Compound	Space group	Method	Result
Cu2PaF8	Fmm2	r2SCAN+U	3d-projected electron count per Cu site in the occupied bands 9.5; normalized first moment of the occupied Cu 3d projected density of states about the VBM -2.83 eV; 6d-projected electron count per Pa site in the occupied bands 1.3; normalized first moment of the occupied Pa 6d projected density of states about the VBM -6.86 eV; 5f-projected electron count per Pa site in the occupied bands 1.3; normalized first moment of the occupied Pa 5f projected density of states about the VBM -5.63 eV
InBe2KF8	C2/m, #12	DFT-r2SCAN	Vzz at the K nucleus -2.34 ×10²¹ V/m²; EFG asymmetry (K) 0.01; abs(CQ) for K 3.42 MHz; max. NQR freq. (K) 1.71 MHz; Vzz at the Be nucleus -0.45 ×10²¹ V/m²; EFG asymmetry (Be) 0.15
TlPaNpO6	Imma	DFT-r2SCAN	calculated electronic band gap 1.98 eV
Tl4As2O7	P-3m1, #164	DFT-r2SCAN	mean Tl Bader volume 27.6 Å³; mean As Bader volume 8.1 Å³; mean O Bader volume 15.5 Å³
NpIn2Br6	P21/c, #14	r2SCAN+U	local magnetic moment on Np 3.00 Bohr magnetons
AuCo2Hf3	P4/mmm, #123	DFT-r2SCAN	distance between the nearest hafnium and cobalt atoms 2.75 Å; distance between the nearest hafnium and gold atoms 2.94 Å
C21H16O3	P21, #4	r2SCAN+rVV10	energy separation between the two highest valence bands 0.00 eV
Hf2ZrS	Cmcm	DFT-r2SCAN	mean Hf Bader volume 19.4 Å³; mean Zr Bader volume 17.4 Å³; mean S Bader volume 19.7 Å³